Calculated properties

Calculations on a (010)-oriented CsCl₂ surface in No. 12 (9.4 Å film) with HSE03 yield a conduction band minimum below the vacuum level of 3.80 eV.